Simulation summary

crystal	space group	method	colour CIELAB (L*)	colour CIELAB (a*)	colour CIELAB (b*)	colour CIELAB (C*)
La3Zn4Ga4	Immm, orthorhombic	DFT-r2SCAN	76	-1	1	2
MnPt5Sn	P4/mmm	DFT-r2SCAN	83	-1	-1	1
Y2NiIrAl4	Amm2, orthorhombic	DFT-r2SCAN	77	1	2	2
YbAuSb	P63mc, hexagonal	DFT-r2SCAN	74	-1	-7	7
ZrTiCu	I4mm, tetragonal	DFT-r2SCAN	83	-4	-1	4
Sc8Ge3Se4S	R-3m	DFT-r2SCAN	69	2	4	5
Ti4AuInN2	P-6m2, hexagonal	DFT-r2SCAN	77	0.00	1	1
Zr2Se3	C2/c	DFT-r2SCAN	54	3	-6	6
YRhBi	P-62m	DFT-r2SCAN	72	2	-4	5
Pd5HgAs	P4/mmm	DFT-r2SCAN	82	0.00	4	4
Ru3Ga2Al	Cmmm, orthorhombic	DFT-r2SCAN	61	10	-16	19
CuZnS2	P-4m2	DFT-r2SCAN	37	9	13	16